DFT results

Task: estimate the r²SCAN result for scheelite-type HfGeO4.
Answer: hole polaron level depth (ε_pol − E_VBM) 1.56 eV, hole self-trapping energy 0.50 eV and O-centered hole polaron level depth 1.56 eV

Task: estimate the r²SCAN result for orthorhombic barium magnesium oxide (BaMg2O3) in Immm.
Answer: hole polaron level depth (ε_pol − E_VBM) 1.48 eV and hole self-trapping energy 0.385 eV

Q: What does r²SCAN give for rhombohedral scandium molybdenum oxide (Sc6MoO12) in R-3?
A: The hole polaron level depth (ε_pol − E_VBM) is 1.98 eV, the hole self-trapping energy is 0.68 eV and the O-centered hole polaron level depth is 1.98 eV.

Q: What does r²SCAN give for orthorhombic Ga2GeO5 in Pnnm?
A: The hole polaron level depth (ε_pol − E_VBM) is 2.16 eV and the hole self-trapping energy is 0.93 eV.

Q: What does r²SCAN+rVV10 give for orthorhombic OF2 in Pnma?
A: The hole polaron level depth (ε_pol − E_VBM) is 1.10 eV and the hole self-trapping energy is 0.387 eV.

Task: estimate the r²SCAN result for monoclinic barium gallium aluminum oxide (BaGaAlO4) in C2.
Answer: hole polaron level depth (ε_pol − E_VBM) 2.30 eV and hole self-trapping energy 0.838 eV

Task: estimate the r²SCAN result for RbLiCeO3 in Cmcm.
Answer: hole polaron level depth (ε_pol − E_VBM) 1.18 eV, hole self-trapping energy 0.40 eV and O-centered hole polaron level depth 1.18 eV

Q: What does r²SCAN give for tetragonal strontium hafnium oxide (Sr2HfO4) in P42/ncm?
A: The hole polaron level depth (ε_pol − E_VBM) is 1.90 eV, the hole self-trapping energy is 0.74 eV and the O-centered hole polaron level depth is 1.90 eV.

Q: What does r²SCAN give for tetragonal calcium magnesium oxide (Ca4MgO5) in I4?
A: The hole polaron level depth (ε_pol − E_VBM) is 1.49 eV and the hole self-trapping energy is 0.435 eV.

Q: What does r²SCAN give for rhombohedral cerium thorium oxide (CeTh3O8) in R-3m?
A: The hole polaron level depth (ε_pol − E_VBM) is 1.33 eV, the hole self-trapping energy is 0.36 eV and the O-centered hole polaron level depth is 1.33 eV.

Task: estimate the r²SCAN+rVV10 result for KCd(CO3)F in P-6c2.
Answer: hole polaron level depth (ε_pol − E_VBM) 2.21 eV and hole self-trapping energy 1.066 eV

Q: What does r²SCAN give for monoclinic BaNa2Si2O6 in P21?
A: The hole polaron level depth (ε_pol − E_VBM) is 2.41 eV and the hole self-trapping energy is 0.988 eV.

Q: What does r²SCAN give for tetragonal Al2CaSiN4 in I-42m?
A: The hole polaron level depth (ε_pol − E_VBM) is 1.33 eV and the hole self-trapping energy is 0.48 eV.

Q: What does r²SCAN+rVV10 give for tetragonal cesium zinc bromide (Cs3ZnBr5) in I4/mcm?
A: The hole polaron level depth (ε_pol − E_VBM) is 1.94 eV and the hole self-trapping energy is 0.61 eV.

Q: What does r²SCAN give for rhombohedral zinc indium gallium oxide (ZnInGaO4) in R3m?
A: The hole polaron level depth (ε_pol − E_VBM) is 0.98 eV, the hole self-trapping energy is 0.25 eV and the O-centered hole polaron level depth is 0.00 eV.

Q: What does r²SCAN give for orthorhombic KSCN in Pbcm?
A: The hole polaron level depth (ε_pol − E_VBM) is 0.96 eV and the hole self-trapping energy is 0.30 eV.

Q: What does r²SCAN+rVV10 give for Al2SnO5 in Cmcm?
A: The hole polaron level depth (ε_pol − E_VBM) is 2.67 eV and the hole self-trapping energy is 1.06 eV.

Q: What does r²SCAN give for Mg6HfO8 in Fm-3m?
A: The hole polaron level depth (ε_pol − E_VBM) is 1.40 eV and the hole self-trapping energy is 0.551 eV.

Task: estimate the r²SCAN result for orthorhombic zinc indium aluminum oxide (ZnInAlO4) in Cmcm.
Answer: hole polaron level depth (ε_pol − E_VBM) 1.76 eV and hole self-trapping energy 0.549 eV

Q: What does r²SCAN give for ThSiO4 in I41/amd?
A: The hole polaron level depth (ε_pol − E_VBM) is 1.63 eV, the hole self-trapping energy is 0.42 eV and the O-centered hole polaron level depth is 1.63 eV.

Task: estimate the r²SCAN result for perovskite GaLuO3 in Pnma.
Answer: hole polaron level depth (ε_pol − E_VBM) 1.87 eV and hole self-trapping energy 0.649 eV

Q: What does r²SCAN give for ferroelectric LiTaO3 in R3c?
A: The hole polaron level depth (ε_pol − E_VBM) is 2.25 eV, the hole self-trapping energy is 0.79 eV and the O-centered hole polaron level depth is 2.25 eV.

Q: What does r²SCAN give for calcium ferrite-type In2SrO4?
A: The hole polaron level depth (ε_pol − E_VBM) is 1.36 eV and the hole self-trapping energy is 0.471 eV.

Task: estimate the r²SCAN result for InLiSi2O6 clinopyroxene.
Answer: hole polaron level depth (ε_pol − E_VBM) 2.39 eV and hole self-trapping energy 0.93 eV

Q: What does r²SCAN+rVV10 give for monoclinic C6H14O4N4S in C2/c?
A: The hole polaron level depth (ε_pol − E_VBM) is 1.64 eV and the hole self-trapping energy is 0.75 eV.

Task: estimate the r²SCAN+rVV10 result for CaAsS3 in P21/c.
Answer: hole polaron level depth (ε_pol − E_VBM) 0.67 eV and hole self-trapping energy 0.23 eV

Q: What does r²SCAN+rVV10 give for triclinic ordered GaTe0.5S2.5 in P1?
A: The hole polaron level depth (ε_pol − E_VBM) is 0.56 eV and the hole self-trapping energy is 0.20 eV.

Task: estimate the r²SCAN result for monoclinic calcium vanadium oxide (CaV2O6) in C2/m.
Answer: hole polaron level depth (ε_pol − E_VBM) 1.40 eV and hole self-trapping energy 0.501 eV

Q: What does r²SCAN give for alpha-MoCs2O4 in Pnma?
A: The hole polaron level depth (ε_pol − E_VBM) is 2.72 eV and the hole self-trapping energy is 0.89 eV.

Task: estimate the r²SCAN result for Ca2GeO4 in Pnma.
Answer: hole polaron level depth (ε_pol − E_VBM) 2.05 eV and hole self-trapping energy 0.782 eV

Task: estimate the r²SCAN result for orthorhombic KOCN in Ima2.
Answer: hole polaron level depth (ε_pol − E_VBM) 1.83 eV and hole self-trapping energy 0.73 eV

Task: estimate the r²SCAN result for xenotime-type LuAsO4.
Answer: hole polaron level depth (ε_pol − E_VBM) 1.80 eV, hole self-trapping energy 0.60 eV and O-centered hole polaron level depth 1.80 eV